DFT results

Compound; Symmetry; Functional; Calculated smallest direct band-gap energy Eg,dir [eV]
TlBi₂O₄I; P4/mmm; optB86b-vdW; 1.82